Crystal & Symmetry & System & Theory & Remark & Result \\
\hline
lead(IV) oxide & - & thin film exposing the (010) face, ≈15-Å-thick layer & DFT (PBEsol) & - & cell parameter a 5.067 Å; unit cell dimension b 5.478 Å; mean nearest-neighbour (NN) spacing 2.128 Å; geometric thickness (center to center of the outermost atoms) 13.79 Å \\
intermetallic MgRh3In2 & #164 & - & PET-OMat-S (machine-learned potential) & without LO-TO splitting & maximum zone-center phonon frequency (no LO-TO splitting) 265 cm-1 \\
CoNiB (cobalt nickel boride) & #43 & (010) face, d_slab = 6.9 Å & HSEsol & - & DOS near EF (about ±0.2 eV) 0.442 states/eV per atom \\
SrLaAuGe (strontium lanthanum gold germanide) & #216 & (110) face, d_slab = 10.6 Å & r²SCAN+SOC & doubtful: it includes the strain energy of another functional's geometry & surface energy 0.70 J m-2 \\
Zr2TaSi2 (zirconium tantalum silicide) & #127 & (100) face, d_slab = 6.8 Å & DFT (PBEsol) & - & DOS near EF (about ±0.2 eV) 1.053 states/eV per atom \\
Bi2Sb4Te9 & #156 & Pb substitutional on Sb (site 2 of 4), 1 out of 12 & vdW-DF-C09 & - & substitutional energy -0.19 eV \\
Ti2TaNbO8 (titanium tantalum niobium oxide) & #71 & (001) face, d_slab = 10.1 Å & r2SCAN meta-GGA & - & surface energy 0.68 J m-2 \\
CsTl3K4S4 & Pm & - & r2SCAN meta-GGA & - & strong-absorption edge at α = 10 × 10⁴ cm⁻¹ 2.724 eV; reflectance R at λ = 589 nm 21.16 %; refractive index at 589 nm 2.702; extinction coefficient at 589 nm 0.056; refractive index at 193 nm 1.196; extinction coefficient at 193 nm 0.940 \\
TiMoCo6 & Pmm2 & neutral Co vacancy (site 3 of 4), 32-atom cell & DFT (PBEsol) & - & avg. 1NN radial relaxation around the defect (+ outward, − inward) -0.024 Å; maximum atomic displacement in the host lattice 0.127 Å \\
CsKCd2P2 (cesium potassium cadmium phosphide) & #164 & neutral Cs vacancy, periodic cell with 24 atoms & r2SCAN meta-GGA & - & avg. 1NN radial relaxation around the defect (+ outward, − inward) 0.006 Å; maximum atomic displacement in the host lattice 0.102 Å \\
LaRhSb2 (lanthanum rhodium antimonide) & - & thin film exposing the (100) face, roughly 13 angstroms thick, using the ordered phase's crystallographic axes & rev-vdW-DF2 & - & work function φ 3.82 eV \\
intermetallic W6Mo & #12 & - & r2SCAN meta-GGA & - & atomic volume 15.9 Å^3/atom \\
gallium(III) phosphide & - & Br substitutional on P, 1 out of 16 & HSE06 hybrid DFT & doubtful: it includes the strain energy of another functional's geometry & substitutional energy 3.11 eV \\
delafossite CoPtO2 & - & Ni substitutional on Co, 25% Ni-doped & DFT-LDA & - & spin polarisation in the vicinity of the Fermi level 26.15 %; total magnetic moment per cell 1.288 μ_B; maximum atom-resolved spin moment 0.842 μ_B \\
intermetallic Cr3Ru & #123 & - & PBEsol+DMFT & - & largest paramagnetic-state d-shell local moment at long times 0.393 μ_B; largest instantaneous d-shell magnetic moment 2.022 μ_B \\
PbTe3 (lead telluride) & #129 & (100) face, d_slab = 11.2 Å & optPBE-vdW & - & DOS near EF (about ±0.2 eV) 0.360 states/eV per atom \\
intermetallic Sc5MnCu4 & #123 & (110) face, d_slab = 9.0 Å & HISS & doubtful: it includes the strain energy of another functional's geometry & surface energy 1.34 J m-2 \\
Ba2Sr3Ca4 & C2/m & (001) surface, 8.6 Å film & vdW-DF3-opt1 & - & DOS near EF (about ±0.2 eV) 1.474 states/eV per atom \\
BiSbOS2 & #67 & - & DD-RSH-CAM & - & theoretical max. energy gap near EF 0.269 eV; theoretical E_LUMO − E_HOMO 0.269 eV \\
Y4SiSeS2 & #10 & Hf substitutional on Y (next to 3 S, 1 Se and 2 Si), 1 out of 16 & DFT (PBEsol) & - & DOS near EF (about ±0.4 eV) 0.344 states/eV per atom \\
germanium monoselenide & - & Al substitutional on Ge in a sheet, 3.7% Al-doped & r2SCAN meta-GGA & - & total magnetic moment per cell 1 μ_B; maximum atom-resolved spin moment 0.256 μ_B \\
V2AlF9 & P-3m1 & Co substituting for V, 1 in 6 & r2SCAN meta-GGA & - & cell parameter a 5.331 Å; c-axis length 6.531 Å; change in average atomic volume -0.559 % \\
intermetallic Sc5HfZn6 & - & thin film exposing the (010) face, thickness ≈ 14 Å, indexed as {110} in the underlying cubic cell, Lu substituted for the outermost Sc & DFT (PBEsol) & - & work function φ 3.66 eV \\
intermetallic Ag7AuCuSn2 & #8 & - & WC & doubtful: it includes the strain energy of another functional's geometry & enthalpy of formation -0.01 eV/atom \\